Ga2Rh3Ti in P4/mmm, #123 by r²SCAN => N(E_F) 0.45 per eV per atom
MoSe4Te2W2 in P3m1, #156 by r2SCAN+rVV10 => energy above the ground-state hull 66 meV/atom, cohesion energy 4.74 eV/atom, ρ_calc 8.33 g/cm³, ΔE_f with SOC -0.426 eV/atom
MnO6PbPt in P-31c, #163 by r²SCAN => hole effective mass m_h* in the (001) plane 10 m_e, c-axis hole mass m_h,c 1.9 m_e
VGaSn in Pnma by r²SCAN => shortest Ga–Ga distance 2.55 angstrom, closest V–Ga contact distance 2.60 angstrom, closest V–Sn contact distance 2.83 angstrom
Mg2Pd3Ag in P-3m1 by r²SCAN => average interband ε₂ between 800 and 2500 nm 33
Mg8Ni2Rh in C2/m, #12 by r²SCAN => N(E_F) 0.39 per eV per atom
CaCl2H6N2 in Imma, #74 by r2SCAN + SOC => valence-band spin splitting 0.00 meV, spin-splitting parameter α of the valence band 0.00 eV Å, conduction-band spin splitting 0.00 meV, spin-splitting coefficient α for conduction electrons 0.00 eV Å
F10Fr4Mn3 in I4/mmm, #139 by r2SCAN + SOC => magnetocrystalline anisotropy coefficient 0.030 MJ/m³, anisotropy energy E_ani 0.019 meV per magnetic atom
Cl6CsNaSr2 in R3, #146 by r2SCAN+rVV10 => Cs 5p orbital occupancy per atom 6.0, Cs 5p-band center vs. VBM (occupied states) -5.82 eV, Cl 3p orbital occupancy per atom 5.8, Cl 3p-band center vs. VBM (occupied states) -0.81 eV
Cl3OPt in P2/c, #13 by r2SCAN+rVV10 => cohesive energy including spin-orbit coupling 2.93 eV/atom
Mg2PtZn3 in R-3m, #166 by r²SCAN => Pt-5d N(E_F) per eV per Pt atom 0.19, Zn-3d N(E_F) per eV per Zn atom 0.006
Li5CuO2S in P4/mmm by r²SCAN => electron effective mass m_n* (density of states) 1.5 m_e, 300 K effective density of conduction-band states N_C 4.6e+19 cm^-3, energy offset of the second conduction band from the first 2.22 eV, effective hole mass 2.1 m_e, m_dh* 3.5 m_e, N_V (300 K) 1.6e+20 cm^-3
Ga8MnY2 in P4/mmm, #123 by r²SCAN => worst-axis ρ_0λ 24.7 ×10⁻¹⁶ Ω m²
Ca4NF5 in Immm by r²SCAN => avg. Bader charge (Ca) 1.57 e, avg. Bader charge (N) -2.00 e, avg. Bader charge (F) -0.86 e
Ag2S6TeV3 in Amm2, #38 by r²SCAN => free-carrier plasma energy without interband screening 1.46 eV, unscreened plasma energy (minimum over polarisation directions) 0.78 eV, lowest-energy plasmon 20.07 eV, opaque-surface solar absorptance α_sol 60 %, VLT (10 nm film) 32 %, width of the photon-energy range with hyperbolic dispersion 0.00 eV
AlGeLa2Pt6 in C2/m, #12 by r²SCAN => plasma frequency ω_p 2.92 eV, root-mean-square Fermi velocity 4.71 ×10⁵ m/s, product of electrical resistivity ρ and carrier mean free path λ 29.0 ×10⁻¹⁶ Ω m², lowest plasma frequency ω_p 2.47 eV, largest intraband plasma frequency 3.50 eV, ρ_0λ along the best axis 22.5 ×10⁻¹⁶ Ω m²